{"formula": "surface-hydroxylated (0001) α-Al2O3 (areal density of bridging OH = 15.3 nm⁻²)", "case": "Al atom (bonded to 3 C, and to O of the surface) of intact adsorbed Al2Me6, adsorbate coverage of 0.73 per nm²", "xc": "HSE06 ΔSCF on r2SCAN+rVV10 geometries", "remark": "its lab check passed, but had no case like this; partly dissociated, with a bond stretched by over 18%; its calibration, in a metal, may not carry over", "E_B(Al 2p3/2) (adsorbate-free surface E_vac = 0, calibrated to one experimental line) [eV]": 77.11}